r2SCAN run on amorphous In-Ga-Zn-O (In:Ga:Zn = 1:2:1), O atom (bonded to 1 In, 1 Ga and 1 Zn; 2.41 Å from the defect) at an O vacancy with two H 2.2 and 4.7 Å away (charge +2; as one H on metal and a hydroxyl; the missing O was bonded to 2 In, 1 Ga and 1 Zn; the metals nearest to the vacant site are Zn at 2.0 Å, Ga at 2.1 Å, In at 2.5 Å, In at 2.9 Å and Ga at 3.2 Å) (remark: such values missed their lab check; a learned potential made the glass) finished: NQCC C_Q for ¹⁷O = 5.54 MHz, quadrupolar asymmetry parameter η_Q = 0.87
a mean-field microkinetic model on RPBE//rev-vdW-DF2 (worse than guessing on published processes) run on thermal ALD of W on W(110) from WOF4, then AlH3(N(CH3)3), doses: 10 Pa for 2 s then 100 Pa for 10 s, with 5 s purges (remark: this model missed its lab check; saturation is unsure, as dense layers rebuild the surface; the cycles deposit an excess of the co-reactant's metal, off the film's composition, with solid Al2O3 favoured; the co-reactant alone keeps depositing its own metal; the outcome rests on a by-product's vapour pressure, which is very unsure) finished: net W loading per cycle at T = 200 °C = 0.36 atoms/nm²
r2SCAN run on non-crystalline In-Ga oxide of metal composition In:Ga = 1:5, O atom (bonded to 3 Ga; 3.65 Å from the defect) at an O vacancy (charge +2; the missing O was bonded to 1 In and 2 Ga; nearest metals Ga at 2.1 Å, Ga at 2.3 Å, In at 2.4 Å, Ga at 3.1 Å and Ga at 3.2 Å) (remark: such values missed their lab check; a learned potential made the glass; includes a lasting rearrangement of the glass) finished: NQCC C_Q for ¹⁷O = 6.40 MHz, quadrupolar asymmetry parameter η_Q = 0.24
r2SCAN run on non-crystalline In-Zn oxide of metal composition In:Zn = 2:1, In atom (bonded to 5 O; to 6 O without the defect; 2.41 Å from the defect) at an O vacancy holding one H (charge +1; as H on metal; the missing O was bonded to 3 In and 1 Zn; nearest metals In at 2.3 Å, In at 2.4 Å, In at 2.4 Å, Zn at 2.7 Å and In at 2.9 Å) (remark: such values missed their lab check, which had only other elements; a learned potential made the glass; the structure isn't a minimum in HSE06; includes a lasting rearrangement of the glass) finished: nuclear quadrupole interaction constant C_Q(¹¹⁵In) = -175 MHz, quadrupolar asymmetry parameter η_Q = 0.48
PBEsol on r²SCAN+rVV10 geometries run on vacuum-separated ZrO2 (101) slab containing 6 cation planes and constructed from the tetragonal structure (space group P42/nmc), indexed on a 3.6 × 3.6 × 5.2 Å cell, bare, doped with 1 Nb for Zr and 1 N for O per 45 Å² cell, dopants in the middle layers (remark: not checked against measurements) finished: ΔE_sol for host + monoclinic NbON → Nb-doped host + monoclinic ZrO2 = 0.618 eV per Nb, magnitude of the dopant-induced change in the vacuum potential step across the slab = 0.06 eV
HSE06 run on near-interfacial O_i defect in an a-Al2O3/a-InGa3Zn2O8 stack, 0.8 Å into the amorphous InGa3Zn2O8 from interface 1, bonded to 1 O + 1 Zn at charge +1, bonded to 1 Al + 1 Ga + 1 Zn at charge -2 (remark: one site in one model) finished: total spin magnetisation in charge state 0 = 0.00 μ_B, shortest bond length of the O atom, to O, charge state 0 = 1.435 angstrom, IAO-based partial atomic charge on O at total charge 0 = -0.51 e
transition-state theory on r²SCAN+rVV10 with rev-vdW-DF2's prefactor run on Cu/c-TaN(100) (single adatom, clean distorted surface) (remark: this method missed its lab check on barriers; the slab's magnetism may be an artefact; a soft, vacancy-free slab, unlike the real crystal) finished: single-path hopping rate in the second most favourable direction at 25 °C = 2.5e+07 s⁻¹, single-path hopping rate in the second most favourable direction at 100 °C = 2.4e+08 s⁻¹, single-path hopping rate in the second most favourable direction at 250 °C = 3.2e+09 s⁻¹
ωB97M(2) with measured sublimation enthalpies run on reaction Ni(CH2CHCH2)2(g) → Ni(s) + 2 C2H2(g) + 2 CH3(g) (remark: the same calculation in ωB97M-V missed its lab check) finished: 298 K reaction enthalpy = 7.05 eV
r²SCAN+rVV10 on r²SCAN geometries run on an extra Zn atom in amorphous Zr2Al2O7, charge +2, Fermi level at mid-gap, mean over cells' lowest sites (remark: not checked against measurements; a learned potential made the glass) finished: E_sol vs. bulk Zn = -0.29 eV, insertion energy relative to an isolated Zn atom = -1.97 eV
r²SCAN+rVV10 on r²SCAN geometries run on an extra Ni atom in amorphous Hf2Si2O5N2, charge +1, Fermi level at mid-gap, mean over cells' lowest sites (remark: not checked against measurements; a learned potential made the glass) finished: E_sol vs. bulk Ni = 1.13 eV, insertion energy relative to an isolated Ni atom = -3.71 eV
optB86b-vdW on r²SCAN geometries run on TaB2 (space group P6/mmm, no. 191), Ni_i (remark: not checked against measurements; it pushes an atom of B off its site) finished: E_sol(Ni) vs. bulk Ni = 4.12 eV
ωB97M-V/SMD//B3LYP-D4 run on the aqueous cleavage of the Si-C bond of SiF3-CH2OH (a cluster model of a low-k film, as made or after a plasma) by water, 3 further explicit waters, in pure water, associative path (remark: this method missed its lab check; the change with temperature is unreliable) finished: ΔG‡ at 80 °C (maximum rise in G from the reactants or any prior minimum) = 141.2 kJ/mol, log10(k_Eyring/s⁻¹) per bond at 80 °C in pure water = -8.0, ΔG‡ at 160 °C (maximum rise in G from the reactants or any prior minimum) = 155.2 kJ/mol, log10(k_Eyring/s⁻¹) per bond at 160 °C in pure water = -5.8